DFT results

- gas-phase abstraction from AlCl3 by GeH3 to form AlCl2 and GeH3Cl: ωB97X-D3(BJ) Hirshfeld charge on the Al in the first product 0.41 e, Ge-Cl distance (new bond in the second product) 2.15 Å, Ge-Cl Mayer bond order (new bond in the second product) 1.01, Hirshfeld charge on the Ge in the second product 0.33 e
- a single W adatom on two layers of pseudomorphic Ru on Cu(111): r²SCAN+rVV10 (remark: this method missed its lab check on metal adatoms; the adatom is partly embedded, or the surface buckles under it; probably depends on the cell's size; the slab's magnetism may be an artefact; the added element's arrangement is assumed) adsorption energy from the free atom (negative if bound) -8.761 eV